Simulation summary

| Compound | Symmetry | Functional | Remark | Formation energy [eV/atom] |
|---|---|---|---|---|
| YRu2GaC | Cmcm | r2SCAN | doubtful: it includes the strain energy of another functional's geometry | -0.50 |
| SnSc4Te7 | P-3m1 | r2SCAN+rVV10 | - | -1.19 |